Within HSE, CrN<sub>5</sub>VW<sub>3</sub> [#160] (on the lattice of Nb3VCrN5) is found to have a density of states within about 0.2 eV of the Fermi level of 0.403 states/eV per atom.

Within WC, CsCdSbP2 [C2/m] is found to have a density of states within about 0.2 eV of the Fermi level of 0.099 states/eV per atom.